First-principles data

We ran DFT (r2SCAN) on WO3 [P212121] (at 300 K) and found that its frequency below which heat is carried (50%) is 84 cm-1 and its frequency below which heat is carried (90%) is 273 cm-1.